LDA gives Mg6Ba2SiGe2 [Amm2, orthorhombic] (remark: doubtful: it includes the strain energy of another functional's geometry) an energy of mixing ΔE_mix (reference states: Ba2Mg6Ge3 and Ba2Mg6Si3, both in space group P-62m) of -0.020 meV/atom.